Calculated properties

Compound, Symmetry, Case, Theory, Result
TiGe, -, "(001)-oriented slab, thickness ~9 Å, Si replacing the outermost Ti atoms", r²SCAN, vacuum work function 4.76 eV
ordered Hf₀.₇₅Zr₀.₂₅WAg, I4mm, -, r²SCAN, ΔH_f -0.02 eV/atom
PdBiS, P2₁3, "Cl_{S}, 1-in-8 replacement", r²SCAN, density of states N(E) averaged over approximately E_F ± 0.4 eV 0.317 states/eV per atom
ordered Hg₀.₅Zn₀.₅Se₀.₂₅Te₀.₇₅, R3m, "Cl_{Se}, 1-in-4 replacement", GGA-PBEsol, substitutional energy 0.21 eV